Computed values

[GGA-PBEsol] TiAl [P4/mmm], L10 structure, in hydrostatic tension: hydrostatic tensile stress at a mean linear strain of 0.8% = 2.75 GPa, hydrostatic tensile stress at a mean linear strain of 2% = 6.37 GPa, hydrostatic tensile stress at a mean linear strain of 4% = 11.2 GPa, hydrostatic tensile stress at a mean linear strain of 6% = 14.9 GPa, hydrostatic tensile stress at a mean linear strain of 8% = 17.5 GPa, hydrostatic tensile stress at a mean linear strain of 10% = 19.4 GPa
[r²SCAN] BAs [F-43m], in hydrostatic tension: hydrostatic tensile stress at a mean linear strain of 12% = 23.1 GPa, hydrostatic tensile stress at a mean linear strain of 14% = 23.7 GPa, hydrostatic tensile stress at a mean linear strain of 16% = 23.8 GPa, hydrostatic tensile stress at a mean linear strain of 18% = 23.6 GPa, hydrostatic tensile stress at a mean linear strain of 20% = 23.1 GPa